Calculated properties

With PBE0-D3(BJ)//ωB97X-D3(BJ), we obtain for gaseous GaHEt2 (name: diethylhydridogallium) (remark: not checked against measurements) an adiabatic IE of 8.15 eV. With PBE0-D3(BJ)//ωB97X-D3(BJ), we obtain for gaseous FeCp(NH2) (name: amido(cyclopentadienyl)iron) (remark: not checked against measurements; a structure keeps a stray imaginary mode) an adiabatic IE of 7.25 eV. With r2SCAN-D4//ωB97X-D3(BJ), we obtain for gaseous PhPO3H2 (name: phenylphosphonic acid) (remark: not checked against measurements) an adiabatic IE of 9.11 eV. Calculations on gaseous GaMeCl2 (name: dichloro(methyl)gallium) with PBE0-D3(BJ)//ωB97X-D3(BJ) (remark: not checked against measurements) yield an adiabatic IE of 10.18 eV, an AEA of 1.15 eV and a vertical detachment energy (VDE) of the anion of 2.34 eV. Calculations on gaseous AsH2(OiPr) (name: isopropoxyarsine) with PBE0-D3(BJ)//ωB97X-D3(BJ) (remark: not checked against measurements; the ion is at best metastable) yield an adiabatic IE of 8.76 eV, an AEA of -0.23 eV and a vertical detachment energy (VDE) of the anion of 1.06 eV. With CCSD(T)//ωB97X-D3(BJ), we obtain for gaseous AlCl2(NHMe) (name: dichloro(methylamido)aluminium) (remark: not checked against measurements) an adiabatic IE of 9.07 eV, an AEA of 0.62 eV and a vertical detachment energy (VDE) of the anion of 1.75 eV. Calculations on gaseous GeHF (name: fluorogermylene) with r2SCAN-D4//ωB97X-D3(BJ) (remark: not checked against measurements) yield an adiabatic IE of 9.61 eV, an EA (vertical) of 1.00 eV, an AEA of 1.11 eV and a vertical detachment energy (VDE) of the anion of 1.18 eV. Calculations on gaseous IrF6 (name: iridium hexafluoride) with ωB97M-V//ωB97X-D3(BJ) (remark: not checked against measurements; far from the other functionals) yield an adiabatic IE of 13.52 eV. With r2SCAN-D4//ωB97X-D3(BJ), we obtain for gaseous S2F10 (name: disulfur decafluoride) an adiabatic IE of 10.89 eV. Calculations on gaseous GaCl2(NC4H8) (name: dichloro(pyrrolidino)gallium) with B2GP-PLYP-D3(BJ)//ωB97X-D3(BJ) (remark: not checked against measurements) yield an adiabatic IE of 8.07 eV, an AEA of 1.14 eV and a vertical detachment energy (VDE) of the anion of 2.25 eV. With r2SCAN-D4//ωB97X-D3(BJ), we obtain for gaseous BH2(CF3) (name: (trifluoromethyl)borane) an adiabatic IE of 11.27 eV. Calculations on gaseous GaMe2(NEtMe) (name: (ethylmethylamido)dimethylgallium) with ωB97M-V//ωB97X-D3(BJ) (remark: not checked against measurements) yield an adiabatic IE of 7.33 eV. With CCSD(T)//ωB97X-D3(BJ), we obtain for gaseous ZnEt(NCO) (name: ethyl(isocyanato)zinc) (remark: not checked against measurements) an adiabatic IE of 9.72 eV, an AEA of 0.26 eV and a vertical detachment energy (VDE) of the anion of 1.35 eV. With B2GP-PLYP-D3(BJ)//ωB97X-D3(BJ), we obtain for gaseous MoHF4 (name: tetrafluorohydridomolybdenum) (remark: not checked against measurements; lacks the spin-orbit correction) an adiabatic IP (cation undergoes rearrangement) of 9.36 eV. With r2SCAN-D4//ωB97X-D3(BJ), we obtain for gaseous RhI (name: rhodium monoiodide) (remark: not checked against measurements; includes a large, rough spin-orbit shift; a ground state's spin is unsure) an adiabatic IE of 8.12 eV. With ωB97M-V//ωB97X-D3(BJ), we obtain for gaseous CFBrI2 (name: bromofluorodiiodomethane) (remark: not checked against measurements) an adiabatic IP (cation undergoes rearrangement) of 9.32 eV, an EA (vertical) of 0.91 eV, an AEA of 1.76 eV and a vertical detachment energy (VDE) of the anion of 2.67 eV.